compound, system, method, remark, result
a-TiO2 with an OH site density of 4.1 sites/nm², "MoCl5 adsorbed on a full inhibitor layer of aniline (bound by aniline + OH* → C6H6N* + H2O; 2.7 per nm²), 1.46 nm² of surface per supercell", r2SCAN+rVV10, its electronic state is in doubt; one patch of a glass that a learned potential made, "shortest adsorbate–surface Cl–Ti distance (Cl of the adsorbate, Ti of the surface) 2.53 Å; shortest adsorbate–surface Mo–O distance (Mo of the adsorbate, O of the surface) 2.04 Å; vertical distance of the precursor's Mo above the undisturbed layer's highest heavy atom -2.1 Å; net QTAIM (Bader) charge of the adsorbed species -0.78 e"
pristine C54-TiSi2(001), "MoO2Cl2 adsorbed on a full inhibitor layer of acetic acid (bound by AcOH → C2H3O2* + H*; 3.2 per nm²), less one molecule per cell,, 1.57 nm² of surface per supercell", r2SCAN+rVV10, the slab has a lower form, "shortest adsorbate–surface Cl–Ti distance (Cl of the adsorbate, Ti of the surface) 2.39 Å; shortest adsorbate–surface Mo–Si distance (Mo of the adsorbate, Si of the surface) 2.58 Å; shortest adsorbate–surface O–Ti distance (O of the adsorbate, Ti of the surface) 1.81 Å; vertical distance of the precursor's Mo above the undisturbed layer's highest heavy atom -1.9 Å; net QTAIM (Bader) charge of the adsorbed species -1.29 e"
bare TiN(100) surface, "MoCl5 adsorbed on a full inhibitor layer of bis(dimethylamino)dimethylsilane (bound by SiMe2(NMe2)2 → SiC4H12N* + C2H6N*; 1.1 per nm²), 1.78 nm² of surface per supercell", r2SCAN+rVV10, -, "shortest adsorbate–surface Cl–Ti distance (Cl of the adsorbate, Ti of the surface) 2.50 Å; vertical distance of the precursor's Mo above the undisturbed layer's highest heavy atom 1.2 Å; net QTAIM (Bader) charge of the adsorbed species -1.59 e"